Computed values

r2SCAN-L predicts that Ag2Au3Hg2Mg2 [Cm] (remark: doubtful: it includes the strain energy of another functional's geometry) has an energy of mixing from Mg2Au3Ag4 and Mg2Au3Hg4 in the C2/m structure of -9.124 meV/atom.